Simulation summary

AgTlTeBr6 (space group P312, No. 149) was studied in r2SCAN+rVV10, where its normalized first moment of the occupied Te 5s projected density of states about the VBM equals -11.50 eV, its Te 5p orbital occupancy per atom equals 2.8, its Br 4p orbital occupancy per atom equals 5.3 and its normalized first moment of the occupied Br 4p projected density of states about the VBM equals -2.31 eV.
the Ca-Y-Ni-Zn compound Ca2YNi6Zn9 (space group P6/mmm, No. 191) was studied in r²SCAN, where its nearest-neighbour Ni–Zn distance equals 2.45 angstrom, its nearest-neighbour Y–Ni distance equals 2.75 angstrom and its nearest-neighbour Ca–Ni distance equals 3.11 angstrom.
the Ti-Nb-Rh compound Ti4NbRh3 (space group P4/mmm, No. 123) was studied in r²SCAN, where its wavelength of the dip in R(λ) equals 480 nm and its reflectivity at the bottom of the spectral dip equals 47 %.
the rubidium uranium plutonium oxide Rb2UPuO6 (space group Fm-3m, No. 225) was studied in r2SCAN+U, where its O quadrupolar coupling magnitude equals 1.61 MHz and its position of the highest-frequency peak in the oxygen NQR spectrum equals 0.482 MHz.